Calculated properties

reaction Cu(CF3C(O)CC(CF3)O)(vtms)* → Cu(vtms)* + CF3C(O)CC(CF3)O* on Cu(111), vtms: vinyltrimethylsilane, SiC5H12 by harmonic transition-state theory on optB88-vdW//rev-vdW-DF2 (remark: the same calculation in rev-vdW-DF2 missed its lab check on barriers; no saddle was found on the path) -> log10 of the rate constant of the forward reaction in s⁻¹ at 200 °C 10.7, log10 of the rate constant of the forward reaction in s⁻¹ at 300 °C 11.3, log10 of the rate constant of the forward reaction in s⁻¹ at 400 °C 11.7
CoCp(CO)2 adsorbed on TiN(111), with a full layer of O in the places of the next N, and H on one O in three, coverage 1.08 per nm², intact by r²SCAN+rVV10 (remark: an idealized termination) -> shortest hydrogen bond donated by surface O-H groups, H···O distance 2.23 Å, largest-magnitude change in Co-C bond length on adsorption (signed) 0.054 Å, largest-magnitude change in C-C bond length on adsorption (signed) 0.024 Å
CF2ClCFCl + F⁺ + 2e⁻ channel in the electron ionization of gas-phase CF2ClCF2Cl, parent molecule: 1,2-dichlorotetrafluoroethane by r²SCAN-D4//ωB97X-D3(BJ) -> thermodynamic energy threshold E_thr at 0 K 22.29 eV
interstitial hydrogen in amorphous indium gallium zinc oxide (In:Ga:Zn = 5:1:3), 168-atom sample no. 1 by HSE06 hybrid DFT (remark: a learned potential made the glass; the activation energy is too high, to judge by measurements) -> percolation barrier for migration, referenced to the deepest site, charge +1 1.33 eV
aluminum substituting for ruthenium at the Σ7 (321)[-111] symmetric tilt grain boundary in CsCl-type RuAl, substituting on the most open Ru site, one antisite atom per 1.00 nm² by r2SCAN meta-GGA (remark: not checked against measurements) -> energy change on moving the solute from a substitutional site in bulk RuAl to the segregation site -0.03 eV
Co(acac)2 adsorbed on the Co(0001) surface, acac: acetylacetonate by RPBE//rev-vdW-DF2 (remark: the same calculation in rev-vdW-DF2 missed its lab check) -> ΔE_ads (negative for stable adsorption) 1.26 eV, formation energy w.r.t. Co(s) + CH4(g) + H2O(g) + H2(g) 14.31 eV
bixbyite diindium trioxide (Ia-3, #206), native oxygen interstitial (O_i), net spin 0 μB at charge +2 and 1 μB at charge +1, in a metastable form at charge +2 by r2SCAN meta-GGA (remark: one charge would lose its carrier to a band; from an extrapolated curve; such values missed their lab check) -> reorganization energy in charge state +2, from the optimized geometry of charge state +1 1.05 eV, reorganization energy in charge state +1, from the optimized geometry of charge state +2 3.39 eV
a-In-Zn-O (cation ratio In:Zn = 2:1), O atom (bonded to 3 In; 3.59 Å from the defect) at interstitial H (charge +1; as a hydroxyl; nearest metals Zn at 2.7 Å, In at 2.7 Å, In at 2.9 Å, Zn at 3.0 Å and In at 3.2 Å) by r2SCAN meta-GGA (remark: such values missed their lab check; a learned potential made the glass) -> nuclear quadrupole coupling constant C_Q of ¹⁷O 3.45 MHz, asymmetry parameter of the nuclear quadrupole interaction 0.80
3C-carborundum, aluminum-for-carbon substitution (Al_C), charge +1, 2 unpaired electrons by DFT (PBEsol) (remark: rough, as its electronic state depends on the k-points; sensitive to a small gap between the defect's levels) -> smallest eigenvalue of the on-site force-constant matrix of Al 13.6 eV/Å², Al self-force constant in the principal direction of intermediate stiffness 13.6 eV/Å², on-site spring constant k_max of aluminum in the direction of greatest stiffness 20.8 eV/Å²
rutile-structured TiO2 with Ti-site co-substitution of 2 Y and 1 W per 8-f.u. supercell, lowest arrangement found, stress-free, space group Imm2, the ideal rutile cell's axes a ≤ b, single domain at 0 K and fixed strain by DFT (PBEsol) (remark: the same calculation in r2SCAN+rVV10 missed its lab check; the cell is polar, so this may be a frozen ferroelectric's response; undoped rutile TiO2 comes out much too soft) -> average static dielectric constant 52.5, static k-value in the a direction 57.9, static dielectric tensor component εbb 57.9, c-axis static κ 41.7
initially pristine (10-10) surface of β-Si3N4 in which 3.0 nitrogen atoms per nm² have each been exchanged for 3 F, 1.32 nm² cell by RPBE//r²SCAN+rVV10 (remark: a rebuilt layer, which a real surface needn't reach) -> vacuum potential energy step change from the unmodified surface, relative to the deep-slab potential 0.78 eV
amorphous In-Ga oxide (In:Ga = 3:1), O atom (bonded to 1 In and 2 Ga at 1.83 to 2.27 Å), defect-free, quenched sample 3 by r²SCAN with semicore states (remark: such values missed their lab check; a learned potential made the glass) -> nuclear quadrupole coupling constant C_Q of ¹⁷O 3.96 MHz